Calculated properties

1. sinoite (disilicon dinitride oxide), B–Al defect pair (B_Si–Al_Si), charge 0, spin 1, about C1 symmetry, nucleus: N with 1 B at 1.66 Å and 2 Si at 1.81 to 1.82 Å, 2.64 Å from the atom with the most spin: hybrid DFT (HSE06) ¹⁴N principal hyperfine coupling constant (smallest in magnitude) -2.51 MHz, intermediate-magnitude principal value of the ¹⁴N hyperfine tensor -3.22 MHz, ¹⁴N HFC tensor principal value of greatest magnitude 54.2 MHz, core contribution to A_iso(¹⁴N) -19.2 MHz
2. w-aluminium nitride, H–B defect pair (H_i–B_Al), net spin 0 μB at charge +1 and 1 μB at charge 0: HISS (remark: one charge is never the lowest (negative U)) ΔQ (+1/0) 1.20 amu^½ Å, largest atomic displacement between the +1 and 0 charge states 0.19 Å
3. In-Ga-O in the amorphous phase (In:Ga at. ratio 2:1), O atom (bonded to 4 In; 2.93 Å from the defect) at interstitial H (charge -1; as H on metal; nearest metals In at 1.7 Å, In at 2.7 Å, In at 2.9 Å, In at 3.3 Å and In at 3.4 Å): HSE06 on r²SCAN geometries (remark: such values missed their lab check; a learned potential made the glass; usually not the lowest form at this charge; includes a lasting rearrangement of the glass) oxygen-17 quadrupolar coupling C_Q -3.79 MHz
4. wet-etch step in which aqueous F⁻ breaks the Si-Cl bond of Si(SiH3)3-Cl (a model cluster for silicon previously etched with a halogen), 3 further explicit waters, etchant at 1 mol/L, associative path: PBE0-D3(BJ)/SMD//B3LYP-D4 (remark: this method missed its lab check; rough, as its top isn't a saddle) ΔG‡ at 25 °C (maximum rise in G from the reactants or any prior minimum) 35.8 kJ/mol, per-bond log10 TST rate (rate in s⁻¹) for 1 M etchant at T = 25 °C 6.5
5. HfZrO4 (hafnium zirconate) [P-1], Cr interstitial, an ordered alloy: hybrid DFT (HSE06) nearest-neighbour distance d_NN of Cr (neighbour: O), charge +4 1.79 Å, nearest-neighbour distance d_NN of Cr (neighbour: O), charge +3 1.90 Å, nearest-neighbour distance d_NN of Cr (neighbour: O), charge +2 1.93 Å, nearest-neighbour distance d_NN of Cr (neighbour: O), charge +1 1.97 Å, nearest-neighbour distance d_NN of Cr (neighbour: O), charge 0 1.98 Å, nearest-neighbour distance d_NN of Cr (neighbour: O), charge -1 2.00 Å
6. rutile stannic oxide [P42/mnm], In–Al defect pair (In_Sn–Al_Sn), in its lowest form at each charge: DFT (r2SCAN) (remark: the supercell may bias an open shell's anisotropy; not checked against measurements) linear strain dependence of the formation energy under in-plane biaxial tension on (001), defect charge -1, Fermi level pinned at the valence band edge 18 meV/%, formation energy change per unit tensile strain under [100] uniaxial stress, q = -1, E_F at the valence band maximum 4 meV/%
7. hydroxylated α-cristobalite SiO2(101) (single silanols, 4.9 OH/nm²), reaction O-H* + Ge2H6 → O-GeH3* + GeH4 (first ligand exchange; GeH3 = germyl), 1.63 nm² cell: r²SCAN+rVV10 (remark: not checked against measurements) adsorption energy prior to reaction (negative values indicate binding) -0.36 eV, E_rxn (non-interacting reactants to non-interacting products) 0.02 eV, ΔE from infinitely separated reactants to infinitely separated products for the best of the sites tested -0.05 eV, ΔE (separated reactants → adsorbed products, before desorption) -0.21 eV, energy cost of releasing the product molecule from the surface into the gas phase 0.23 eV
8. TiF4* + H* → TiF3* + HF* step on C54-structured TiSi2(131) with Si/Ti termination, Miller indices referred to axes a < b < c: RPBE//rev-vdW-DF2 (remark: the saddle is only one stage's, and another may be higher; DFT didn't follow the whole path) activation energy relative to the separately adsorbed reactants 0.98 eV
9. the second intermediate in the aqueous cleavage of the Hf-O bond of Hf(OH)3-OHf(OH)3 (a cluster model of HfO2) by H3PO4, 2 further explicit waters, etchant at 1 mol/L, a path on which the metal first binds the new group; at this point: with the bond whole and a new group other than water on the metal: ωB97M-V/SMD//B3LYP-D4 Hf-O Wiberg bond order (bond to the leaving group) 0.87, central Hf atomic charge (IAO) 1.70 e, partial charge on the leaving oxygen from intrinsic atomic orbital analysis -0.84 e
10. h-boron nitride [P63/mmc], vacancy–Si defect pair (V_N–Si_B), at the measured lattice, charge +2, atom: B with 2 N at 1.39 to 1.40 Å, 1.5 Å from the defect: PBEsol ΔSCF on r²SCAN geometries (remark: such values missed their lab check, which had only other elements) B 1s BE shift vs. pristine crystal 2.47 eV
11. MoSi2 (moly disilicide) [I4/mmm], free-standing (101) slab, 1.19 nm thick,, 12 atomic layers, both faces Si-terminated and cut 0.99 Å above the next Mo layer, with 7.4 H atoms/nm² adsorbed in an ordered layer on the top face: PBEsol on rescaled r²SCAN geometries density of states at the Fermi energy per conductor atom 0.361 states/(eV atom)
12. the reaction Si2H6* → SiH3SiH2* + H* on Ir(211) precovered with 12.8 F per nm², 1.09 nm² cell: harmonic transition-state theory on rev-vdW-DF2 (remark: this method missed its lab check on clean surfaces' barriers; the layer rearranges into a higher form than its reference, and a lower one may exist; an adsorbate has partly split; an adsorbed state may be short-lived; the barrier may be too low, as DFT didn't follow the whole path; an earlier saddle may be higher) lg(k_rev/s⁻¹) at 300 °C, site-normalised, unit coverages 1.6